Task: estimate the DFT-r2SCAN result for the (111) surface of Ta35MoN18 (space group Cm).
Answer: surface energy 2.74 J/m2

Task: estimate the DFT-r2SCAN result for the hexagonal VRu2Os3(11-21) surface (space group P-62m).
Answer: surface energy 3.20 J/m2

Task: estimate the DFT-r2SCAN result for the tetragonal Sr4Ti3GeO12(001) surface (space group P4/mnc).
Answer: surface energy 1.23 J/m2

Q: What does DFT-r2SCAN give for the monoclinic SrSbO3(011) surface (space group P21/c) (remark: may be polar)?
A: The surface energy is 0.73 J/m2.